{"compound": "zinc-blende InP", "space_group": "F-43m", "system": "O on P's site next to Si on In's site, charge 0, Cs symmetry, local vibrational mode: the 2nd highest of 8, an asymmetric P-Si-P stretch", "method": "r2SCAN", "share of the mode's kinetic energy (on the defect's Si)": 0.63, "share of the mode's kinetic energy (on a P 2.30 Å from the defect's Si, the higher in share of 2 such)": 0.17, "share of the mode's kinetic energy (on a P 2.30 Å from the defect's Si, the lower in share of 2 such)": 0.17, "angle of the motion from a ⟨110⟩ direction (for the defect's Si) [degrees]": 0}
{"compound": "alpha-GaN", "system": "Li incorporated on the Ga sublattice (LiGa), charge -2, C3v symmetry, local vibrational mode: the 7th highest of 7, in a phonon gap", "method": "r2SCAN", "share of the mode's kinetic energy (on an N 2.02 Å from the defect's Li, the 3rd highest in share of 3 such)": 0.02, "angle of the motion from the c axis (for the defect's Li) [degrees]": 4}
{"compound": "zinc-blende Si0.5Ge0.5", "system": "P–F defect pair (P_Ge–F_i), an ordered alloy, charge 0, C3v symmetry, local vibrational mode: the 2nd highest of 5, 2-fold degenerate", "method": "r2SCAN", "share of the mode's kinetic energy (on a Si 1.76 Å from the defect's F)": 0.41, "share of the mode's kinetic energy (on the defect's P)": 0.14, "share of the mode's kinetic energy (on a Si 2.34 Å from the defect's P, the highest in share of 3 such)": 0.05, "share of the mode's kinetic energy (on a Si 2.34 Å from the defect's P, the 2nd highest in share of 3 such)": 0.05, "share of the mode's kinetic energy (on a Si 2.34 Å from the defect's P, the 3rd highest in share of 3 such)": 0.05, "share of the mode's kinetic energy (on a nearby Ge, the higher in share of 2 such)": 0.03}
{"compound": "HfO2", "space_group": "Pca21", "system": "C on O's site next to Y on Hf's site, charge 0, at a 4-fold site of O, C1 symmetry, local vibrational mode: the only one, mainly a stretch of O-C", "method": "r2SCAN", "share of the mode's kinetic energy (on the defect's C)": 0.61, "share of the mode's kinetic energy (on an O 1.46 Å from the defect's C)": 0.36}
{"compound": "zinc-blende GaAs", "system": "Be–vacancy defect pair (BeGa–VGa), charge -1, Cs symmetry, local vibrational mode: the 2nd highest of 3", "method": "r2SCAN", "remark": "the ground state's spin is unsure", "share of the mode's kinetic energy (on the defect's Be)": 0.93, "share of the mode's kinetic energy (on an As 2.29 Å from the defect's Be)": 0.03, "angle of the motion from a ⟨100⟩ direction (for the defect's Be) [degrees]": 13}